sphalerite (zinc sulphide), -0.8% biaxial strain in the (110) plane
functional: Stillinger-Weber (force field)
E(ε) − E(0): 0.799 meV/atom
avg. in-plane stress (+ = tension): -0.834 GPa

A15 AuV3, -1.2% biaxial strain in the (001) plane
functional: DFT (r2SCAN)
E(ε) − E(0): 5.646 meV/atom
avg. in-plane stress (+ = tension): -5.447 GPa

Ge2SSe3Sn2 in No. 160, +1.5% uniaxial strain along [11-20]
functional: MACE-MPA-0 (machine-learned potential)
remark: doubtful: it relaxed to a cell whose proportions differ from the given one's by over 8%
E(ε) − E(0): -2.325 meV/atom
uniaxial tensile stress (negative in compression): 0.603 GPa

I4KRb3 in No. 65, -3% biaxial strain in the (001) plane, other dimensions held
functional: WC
E(ε) − E(0): 7.726 meV/atom
avg. in-plane stress (+ = tension): -0.953 GPa

Ba10CaLa in No. 139, -2% biaxial strain in the (100) plane
functional: MACE-MPA-0 (machine-learned potential)
E(ε) − E(0): 3.782 meV/atom
avg. in-plane stress (+ = tension): -0.545 GPa

InS3Si in No. 162, -1% biaxial strain in the (0001) plane
functional: r2SCAN+D4
E(ε) − E(0): 2.296 meV/atom
avg. in-plane stress (+ = tension): -1.698 GPa

GeSn in No. 216, -2.25% biaxial strain in the (110) plane, other dimensions held
functional: GFN1-xTB (tight binding)
E(ε) − E(0): 13.20 meV/atom
avg. in-plane stress (+ = tension): -3.527 GPa

Ba4PI4Br in C2/m, -1.6% biaxial strain in the (100) plane
functional: DFT (r2SCAN)
E(ε) − E(0): 3.273 meV/atom
avg. in-plane stress (+ = tension): -0.740 GPa

FeSi-type AlPd, +1.5% shear strain between [110] and [001]
functional: MEAM (force field)
E(ε) − E(0): 0.373 meV/atom
shear stress: 0.587 GPa

kesterite CZTS, +2% uniaxial strain along [001]
functional: r2SCAN+SOC
E(ε) − E(0): 1.353 meV/atom
uniaxial tensile stress (negative in compression): 1.120 GPa

MgS2Zn in No. 160, -4.5% biaxial strain in the (0001) plane, other dimensions held
functional: AM05
E(ε) − E(0): 45.05 meV/atom
avg. in-plane stress (+ = tension): -8.174 GPa

Ge5SiW3 in No. 5, +5.4% shear strain between [001] and [010]
functional: SG4
E(ε) − E(0): 14.15 meV/atom
shear stress: 5.740 GPa

As3GaIn4Sb2 in No. 160, +1.5% biaxial strain in the (11-20) plane
functional: DFT (PBEsol)
E(ε) − E(0): 3.653 meV/atom
avg. in-plane stress (+ = tension): 1.304 GPa

montroydite (mercury(II) oxide), +1.12% shear strain between [100] and [001]
functional: rVV10
E(ε) − E(0): 0.056 meV/atom
shear stress: 0.093 GPa

AuI2Tl in No. 12, -1% uniaxial strain along [001]
functional: DFT (PBEsol)
E(ε) − E(0): 0.162 meV/atom
uniaxial tensile stress (negative in compression): -0.147 GPa

Mg5S4Te in I-4m2, +2% biaxial strain in the (001) plane
functional: DFT (PBEsol)
E(ε) − E(0): 2.144 meV/atom
avg. in-plane stress (+ = tension): 0.677 GPa

Be2SSe in No. 115, +1% biaxial strain in the (100) plane
functional: DFT (PBEsol)
E(ε) − E(0): 1.646 meV/atom
avg. in-plane stress (+ = tension): 1.927 GPa

Zn5S2SeTe2 in Cm, +2% biaxial strain in the (001) plane, other dimensions held
functional: r2SCAN+rVV10
E(ε) − E(0): 8.277 meV/atom
avg. in-plane stress (+ = tension): 2.728 GPa

CdMgSTe in Pmm2, -1.5% biaxial strain in the (100) plane
functional: DFT (PBEsol)
E(ε) − E(0): 2.948 meV/atom
avg. in-plane stress (+ = tension): -1.104 GPa

MgO2Zn in No. 123, -3% uniaxial strain along [110]
functional: PET-MAD-S 1.6 (machine-learned potential)
E(ε) − E(0): 6.164 meV/atom
uniaxial tensile stress (negative in compression): -7.230 GPa

SiC in P3m1, -1.5% biaxial strain in the (11-20) plane
functional: PET-OMAD-S (machine-learned potential)
E(ε) − E(0): 7.811 meV/atom
avg. in-plane stress (+ = tension): -8.230 GPa

SnSi6C in P-42m, +2.4% biaxial strain in the (001) plane, other dimensions held
functional: DFT (PBEsol)
E(ε) − E(0): 14.02 meV/atom
avg. in-plane stress (+ = tension): 4.885 GPa

Cu2LaNi3 in No. 191, +2.4% biaxial strain in the (0001) plane
functional: PET-OMat-S (machine-learned potential)
E(ε) − E(0): 10.82 meV/atom
avg. in-plane stress (+ = tension): 4.715 GPa

rock-salt CdS in Fm-3m, -0.5% uniaxial strain along [110]
functional: PET-MAD-S 1.6+D3(BJ) (machine-learned potential)
E(ε) − E(0): 0.169 meV/atom
uniaxial tensile stress (negative in compression): -0.530 GPa

tetragonal PTO, +2% uniaxial strain along [100]
functional: DFT (PBEsol)
E(ε) − E(0): 2.032 meV/atom
uniaxial tensile stress (negative in compression): 2.730 GPa

CdIn4O8Zn in No. 160, +0.8% biaxial strain in the (0001) plane
functional: r2SCAN+rVV10
E(ε) − E(0): 1.355 meV/atom
avg. in-plane stress (+ = tension): 2.054 GPa

GeSiC2 in P-4m2, +2.4% biaxial strain in the (001) plane, other dimensions held
functional: r2SCAN+D3(BJ)
E(ε) − E(0): 19.04 meV/atom
avg. in-plane stress (+ = tension): 11.10 GPa

Al2BAs3 in P3m1, +1% uniaxial strain along [0001], other dimensions held
functional: DFT-LDA
E(ε) − E(0): 1.115 meV/atom
uniaxial tensile stress (negative in compression): 1.989 GPa

Ca3F2Sn in No. 63, -0.8% biaxial strain in the (001) plane
functional: DFT (r2SCAN)
E(ε) − E(0): 0.739 meV/atom
avg. in-plane stress (+ = tension): -0.656 GPa

wurtzite zinc oxide in No. 186, +4.5% shear strain between [0001] and [11-20]
functional: r2SCAN-L
E(ε) − E(0): 2.821 meV/atom
shear stress: 1.606 GPa

Cd2SeTe in No. 115, -2.25% uniaxial strain along [001]
functional: Stillinger-Weber (force field)
E(ε) − E(0): 2.455 meV/atom
uniaxial tensile stress (negative in compression): -1.139 GPa

SnSi7 in P3m1, +3.6% biaxial strain in the (0001) plane, other dimensions held
functional: PET-MAD-S 1.6 (machine-learned potential)
E(ε) − E(0): 31.83 meV/atom
avg. in-plane stress (+ = tension): 6.050 GPa